Calculated properties

SrSi₂ (strontium disilicide) in P4₃32, #212, As substituting for Si, site fraction 1/16 / DFT (PBEsol) / substitution energy E_sub -0.09 eV
WNiP in P31m, As substituting for P (3-fold site), 1 in 9 / WC (remark: doubtful: it includes the strain energy of another functional's geometry) / substitution energy E_sub 1.62 eV
BeHgGeSe₄ in I4̄, #82, Al substituting for Ge, site fraction 1/5 / MS-B86bl (remark: doubtful: it includes the strain energy of another functional's geometry) / substitution energy E_sub -0.50 eV
β-indium monoselenide, Sc substituting for In, site fraction 1/16 / MS0 (remark: doubtful: it includes the strain energy of another functional's geometry) / substitution energy E_sub -1.40 eV
Pd7ZnAs2Te2 in I4/mmm, Pb substituting for As, 1 in 4 / MACE-MPA-0 (machine-learned potential) / substitution energy E_sub 0.70 eV
Mg₂VRh₅B₂ in P4/mbm, #127, Ta substituting for vanadium, site fraction 1/4 / AM05 (remark: doubtful: it includes the strain energy of another functional's geometry) / substitution energy E_sub -0.23 eV
D024 TiPt₃ in P6₃/mmc, #194, Si substituting for Pt (site 2 of 2), site fraction 1/24 / DFT (PBEsol) / substitution energy E_sub 0.51 eV
Ta₂Nb₂MoP₅ in P6̄m2, #187, Pb substituting for Ta, site fraction 1/6 / DFT (r2SCAN) / substitution energy E_sub 5.61 eV
ZnC₂O₄ (zinc oxalate) in P2₁/c, #14, Cd substituting for Zn, site fraction 1/4 / r2SCAN+rVV10 / substitution energy E_sub 0.60 eV
SrPtCuGa₂ in Cmme, #67, Sn substituting for Ga (5-fold site), site fraction 1/12 / PET-OMat-S (machine-learned potential) / substitution energy E_sub -0.05 eV
Zr₆PdIn in Pm3̄, #200, Pb substituting for In, site fraction 1/4 / DFT (LDA) (remark: doubtful: it includes the strain energy of another functional's geometry) / substitution energy E_sub 0.14 eV
Hf₂Cr₃Al in R3̄m, #166, Ge substituting for Al, site fraction 1/4 / hybrid DFT (HSE06) / substitution energy E_sub -0.74 eV
Sc₂Pt₅Ge in Pbam, #55, Hf substituting for Sc, site fraction 1/8 / MS-B86bl (remark: doubtful: it includes the strain energy of another functional's geometry) / substitution energy E_sub 0.42 eV
LaPdGa in P31m, In substituting for Ga, 1 in 9 / hybrid DFT (HSE06) / substitution energy E_sub 0.10 eV
HfTa₄C₅ (tetratantalum hafnium pentacarbide) in I4/m, #87, B substituting for C (next to 2 Hf and 4 Ta), site fraction 1/15 / MS1 (remark: doubtful: it includes the strain energy of another functional's geometry) / substitution energy E_sub 0.30 eV
Cu₂ZnSnS₄ (CZTS) in I4̄2m, #121, Sc substituting for Sn, site fraction 1/5 / DFT (r2SCAN) / substitution energy E_sub -3.28 eV
CaLaCuSSe2 in Cmcm, Bi substituting for Ca, 1 in 6 / hybrid DFT (HSE06) (remark: doubtful: it includes the strain energy of another functional's geometry) / substitution energy E_sub 4.99 eV
Sr₃Au₂ in R3̄, #148, Ga substituting for Au, site fraction 1/12 / optB88-vdW (remark: doubtful: it includes the strain energy of another functional's geometry) / substitution energy E_sub 1.15 eV
W5Mo7 in P2/m, Pb substituting for Mo (site 4 of 4), 1 in 14 / DFT (r2SCAN) / substitution energy E_sub 2.97 eV
Ta₂NbW₃C₆ in Cm, #8, Mo substituting for W (site 2 of 3), site fraction 1/6 / PET-OMAD-S (machine-learned potential) / substitution energy E_sub 0.00 eV
Mg₃Cd₃Se₅Te in P3m1, #156, I substituting for Se (site 5 of 5), site fraction 1/20 / hybrid DFT (HSE06) (remark: doubtful: it includes the strain energy of another functional's geometry) / substitution energy E_sub 1.98 eV
V7Ni in I4/mmm, Cu substituting for Ni, 1 in 4 / hybrid DFT (HSE06) (remark: doubtful: it includes the strain energy of another functional's geometry) / substitution energy E_sub 0.89 eV
1T-niobium disulfide in P3̄m1, #164, Bi substituting for S, site fraction 1/18 / r2SCAN+D3(BJ) / substitution energy E_sub 2.17 eV
Ga₇Te₁₀ in R32, #155, Cu substituting for Ga (site 2 of 3), site fraction 1/14 / DFT (PBEsol) / substitution energy E_sub 0.54 eV